DFT results

When ClF3 on Si(111) whose top Si atoms each carry one Cl (coverage 0.87 per nm², intact) is calculated with HSE06-D3//r²SCAN+rVV10 (remark: not checked against measurements; at best metastable, as a reacted form is lower in r2SCAN+rVV10), the adsorption energy (negative if bound) is -0.18 eV.
We ran LAK on r²SCAN geometries on an O atom (bonded to 3 In; 3.57 Å from the defect) at interstitial H (charge +1; as a hydroxyl; nearest metals In at 2.6 Å, In at 2.7 Å, In at 3.1 Å, In at 3.3 Å and In at 3.4 Å) in a-In2O3 (remark: such values missed their lab check; a learned potential made the glass; includes a lasting rearrangement of the glass) and found that its quadrupole coupling C_Q of ¹⁷O is -3.23 MHz.
When an O atom (bonded to 3 In and 1 Ga at 2.12 to 2.23 Å) in a-In-Ga-O (cation ratio In:Ga = 3:1) (defect-free, quenched sample 7) is calculated with LAK on r²SCAN geometries (remark: such values missed their lab check; a learned potential made the glass), the quadrupole coupling C_Q of ¹⁷O is -2.30 MHz.
When gallium-site boron (BGa) in ordered Ga0.25Al0.75P (P-43m) (an ordered alloy, with the pure elements as reservoirs) is calculated with hybrid DFT (HSE06) (remark: not checked against measurements), the formation energy with Fermi level in mid gap is 1.53 eV, the most stable charge with Fermi level in mid gap is 0.00 e and the formation energy with Fermi level at valence band top (charge 0) is 1.53 eV.